Calculated properties

- GeSi₅ (#156), -2.25% equibiaxial strain in (0001): DFT (LDA) E_strain 14.44 meV atom⁻¹, direction-averaged in-plane stress σip (positive for tension) -5.248 GPa
- PbSnSSe (#10), (010) in-plane biaxial strain of +1.6%, no out-of-plane cell relaxation: r2SCAN+rVV10+SOC E_strain 5.338 meV atom⁻¹, direction-averaged in-plane stress σip (positive for tension) 1.914 GPa
- Ga₄C₃ (#166), +1.6% equibiaxial strain in (0001): DFT (r2SCAN) E_strain 7.853 meV atom⁻¹, direction-averaged in-plane stress σip (positive for tension) 6.179 GPa
- Cu2ZnSiSSe3 (Cm), -0.8% biaxial strain in the (001) plane: DFT (LDA) E_strain 0.760 meV atom⁻¹, direction-averaged in-plane stress σip (positive for tension) -0.777 GPa
- GaAlNAs (#160), +3.6% shear deformation between [0001] and [112̄0]: PET-MAD-S 1.6 (machine-learned potential) E_strain 3.225 meV atom⁻¹, stress in shear 1.836 GPa
- Be₂Zn₃S₄Se (#119), +3.6% shear deformation between [100] and [001]: PET-OMat-S (machine-learned potential) E_strain 3.873 meV atom⁻¹, stress in shear 1.883 GPa
- In₄Al₂AsSb₅ (#156), -1% equibiaxial strain in (0001): DFT (r2SCAN) E_strain 2.126 meV atom⁻¹, direction-averaged in-plane stress σip (positive for tension) -1.081 GPa
- Zn₄SSe₂Te (#25), +1.2% shear deformation between [100] and [010]: MS0 E_strain 0.407 meV atom⁻¹, stress in shear 0.453 GPa
- Mg₃STe₂ (#164), +1% equibiaxial strain in (101̄0): LDA+SOC E_strain 1.585 meV atom⁻¹, direction-averaged in-plane stress σip (positive for tension) 1.126 GPa
- In₂Ga₃NAs₄ (#160), +1% equibiaxial strain in (0001): DFT-PBEsol E_strain 1.992 meV atom⁻¹, direction-averaged in-plane stress σip (positive for tension) 1.407 GPa
- KHI₂ (#140), -1.5% equibiaxial strain in (001): DFT-PBEsol E_strain 1.423 meV atom⁻¹, direction-averaged in-plane stress σip (positive for tension) -0.463 GPa
- 1T-hafnium diselenide, (0001) in-plane biaxial strain of +1.5%, no out-of-plane cell relaxation: r2SCAN+rVV10 E_strain 5.057 meV atom⁻¹, direction-averaged in-plane stress σip (positive for tension) 2.160 GPa
- MgHg6Te7 (R3m), +1.6% uniaxial strain along [0001], other dimensions held: DFT (r2SCAN) E_strain 1.792 meV atom⁻¹, stress along the uniaxial loading direction (positive for tension) 1.012 GPa
- BeMgCd2Te4 (P-42m), -1.6% biaxial strain in the (001) plane: DFT-PBEsol E_strain 2.494 meV atom⁻¹, direction-averaged in-plane stress σip (positive for tension) -0.830 GPa
- CaZn₄Se₄Te (#44), +1.5% shear deformation between [100] and [010]: DFT (LDA) E_strain 0.180 meV atom⁻¹, stress in shear 0.152 GPa
- AlB2-type scandium diboride (#191), +1.6% equibiaxial strain in (0001): PET-OMat-S (machine-learned potential) E_strain 8.312 meV atom⁻¹, direction-averaged in-plane stress σip (positive for tension) 7.870 GPa
- InAl2BN4 (P-42m), +2.4% uniaxial strain along [001]: DFT-PBEsol E_strain 3.826 meV atom⁻¹, stress along the uniaxial loading direction (positive for tension) 5.243 GPa
- GaBP₂ (#115), uniaxial [100] strain of +1.6%, laterally clamped: DFT (r2SCAN) E_strain 3.002 meV atom⁻¹, stress along the uniaxial loading direction (positive for tension) 3.765 GPa
- InGaPAs (#156), -1.6% equibiaxial strain in (101̄0): DFT (r2SCAN) E_strain 5.778 meV atom⁻¹, direction-averaged in-plane stress σip (positive for tension) -2.424 GPa
- As₂SSe₂ (#166), -2.25% equibiaxial strain in (0001): SevenNet-l3i5+D3(BJ) (machine-learned potential) E_strain 6.096 meV atom⁻¹, direction-averaged in-plane stress σip (positive for tension) -1.689 GPa
- wurtzite zinc(II) sulfide, +2.25% shear deformation between [0001] and [112̄0]: PET-OMat-S (machine-learned potential) E_strain 0.959 meV atom⁻¹, stress in shear 0.676 GPa
- CsZn4P3 (P4/mmm), +2.4% uniaxial strain along [001], other dimensions held: DFT (r2SCAN) E_strain 1.957 meV atom⁻¹, stress along the uniaxial loading direction (positive for tension) 1.422 GPa
- Si₂Ge₃C (#44), +2.25% shear deformation between [010] and [100]: MACE-MPA-0 (machine-learned potential) E_strain 0.680 meV atom⁻¹, stress in shear 0.546 GPa
- Cu₂HgSiSeS₂Te (#8), uniaxial [100] strain of -1.5%, laterally clamped: SevenNet-l3i5 (machine-learned potential) E_strain 1.700 meV atom⁻¹, stress along the uniaxial loading direction (positive for tension) -1.601 GPa
- β-vanadia (#11), +2.4% equibiaxial strain in (001): PET-OMAD-S+D3(BJ) (machine-learned potential) E_strain 9.797 meV atom⁻¹, direction-averaged in-plane stress σip (positive for tension) 5.708 GPa
- In5P4Sb (Imm2), -2.4% biaxial strain in the (100) plane: DFT-PBEsol E_strain 11.37 meV atom⁻¹, direction-averaged in-plane stress σip (positive for tension) -2.846 GPa
- Ag3AuSe2 (R32), +1% uniaxial strain along [11-20]: PET-MAD-S 1.6 (machine-learned potential) E_strain 1.829 meV atom⁻¹, stress along the uniaxial loading direction (positive for tension) -0.020 GPa
- LiIBr₂ (#194), uniaxial [11̄00] strain of +2%, laterally clamped: MACE-MPA-0 (machine-learned potential) E_strain 0.923 meV atom⁻¹, stress along the uniaxial loading direction (positive for tension) 0.455 GPa
- hexagonal WC (P-6m2), -3% biaxial strain in the (11-20) plane: PET-MAD-S 1.6 (machine-learned potential) E_strain 47.82 meV atom⁻¹, direction-averaged in-plane stress σip (positive for tension) -24.70 GPa
- Mg3ZnSi2O8 (Cm), +1% uniaxial strain along [001]: DFT-PBEsol E_strain 0.781 meV atom⁻¹, stress along the uniaxial loading direction (positive for tension) 2.827 GPa
- magnesium cyanamide (#194), +6.75% shear deformation between [11̄00] and [0001]: DFT (LDA) E_strain 0.838 meV atom⁻¹, stress in shear 0.547 GPa
- Cu2HgSiSe4 (I-42m), -1.5% biaxial strain in the (001) plane: PET-OMAD-S (machine-learned potential) E_strain 2.235 meV atom⁻¹, direction-averaged in-plane stress σip (positive for tension) -1.098 GPa